{"formula": "Sr3LaTaAl3O12", "sg": "#38", "xc": "WC", "average DOS within approximately ±0.4 eV of the Fermi level [states/eV per atom]": 0.420}
{"formula": "calcium cobalt nickel nitride (Ca2CoNiN2)", "sg": "#136", "xc": "BEEF-vdW", "average DOS within approximately ±0.4 eV of the Fermi level [states/eV per atom]": 0.464, "spin polarisation of the electronic states near the Fermi level [%]": 8.78, "max. atomic spin moment ms [μB]": 0.896}
{"formula": "niobium iridium palladium silicide (Nb4IrPd3Si4)", "sg": "#6", "case": "Ta atom occupying a Nb lattice site (site 3 of 4), substituted fraction x = 1/8", "xc": "r2SCAN+SOC", "average DOS within approximately ±0.4 eV of the Fermi level [states/eV per atom]": 0.489}
{"formula": "La5InTe4", "sg": "I4/m", "case": "Se substituting for Te, 1 in 16", "xc": "r2SCAN+SOC", "average DOS within approximately ±0.4 eV of the Fermi level [states/eV per atom]": 0.486}
{"formula": "zinc gallium oxide (ZnGa5O8)", "sg": "#119", "case": "neutral O-site vacancy (next to 3 Ga and 1 Zn), 28 atoms/cell", "xc": "DFT-HSE06", "average DOS within approximately ±0.4 eV of the Fermi level [states/eV per atom]": 0.082}
{"formula": "intermetallic HfZrIr2W2", "sg": "#44", "xc": "DFT-PBEsol", "average DOS within approximately ±0.4 eV of the Fermi level [states/eV per atom]": 0.873, "polycrystalline shear modulus in the Voigt-Reuss-Hill approximation [GPa]": 97.79, "Young's modulus E in the Hill approximation [GPa]": 259.7, "highest phonon frequency at q = 0 for the cell used in the calculation [1/cm]": 251.6, "polycrystalline Poisson's ratio ν (Hill average)": 0.328, "longitudinal wave velocity of the polycrystalline aggregate [km s⁻¹]": 4.814}
{"formula": "intermetallic ScCoNiGa", "sg": "#216", "case": "neutral Sc antisite on the Co site, 32 atoms/cell", "xc": "r2SCAN+rVV10", "average DOS within approximately ±0.4 eV of the Fermi level [states/eV per atom]": 0.335, "spin polarisation of the electronic states near the Fermi level [%]": 57.21, "total magnetization of the cell [μB]": 8.373, "max. atomic spin moment ms [μB]": 1.306}
{"formula": "MgHf3Pd4", "sg": "P4/mmm", "case": "neutral Hf vacancy (site 1 of 3), 32-atom cell", "xc": "r2SCAN+rVV10", "average DOS within approximately ±0.4 eV of the Fermi level [states/eV per atom]": 0.622}
{"formula": "YbMgSi", "sg": "Pnma", "xc": "r2SCAN+rVV10", "average DOS within approximately ±0.4 eV of the Fermi level [states/eV per atom]": 4.778}
{"formula": "Ti2WCo", "sg": "P4/mmm", "xc": "DFT-PBEsol", "average DOS within approximately ±0.4 eV of the Fermi level [states/eV per atom]": 0.892, "max. atomic spin moment ms [μB]": 0.000}
{"formula": "W2TiMoTe8", "sg": "P1", "xc": "DFT-r2SCAN", "average DOS within approximately ±0.4 eV of the Fermi level [states/eV per atom]": 0.437}
{"formula": "scandium selenide (Sc5Se4)", "sg": "#87", "case": "P atom occupying a Se lattice site, substituted fraction x = 1/12", "xc": "BEEF-vdW", "average DOS within approximately ±0.4 eV of the Fermi level [states/eV per atom]": 0.850}
{"formula": "intermetallic Sc3RhZn8", "sg": "#8", "case": "neutral Sc-site vacancy (next to 1 Rh, 3 Sc and 12 Zn), 36 atoms/cell", "xc": "DFT (LDA)", "average DOS within approximately ±0.4 eV of the Fermi level [states/eV per atom]": 0.518}
{"formula": "intermetallic BaRh4Sn6", "sg": "#121", "xc": "HSE12s", "average DOS within approximately ±0.4 eV of the Fermi level [states/eV per atom]": 0.240}
{"formula": "VW2GeSi5", "sg": "#107", "case": "Ta atom occupying a vanadium lattice site, substituted fraction x = 1/4", "xc": "r2SCAN+SOC", "average DOS within approximately ±0.4 eV of the Fermi level [states/eV per atom]": 0.230}
{"formula": "WCu4", "sg": "Pm", "case": "neutral O interstitial, 30-atom cell", "xc": "DFT-r2SCAN", "average DOS within approximately ±0.4 eV of the Fermi level [states/eV per atom]": 0.476}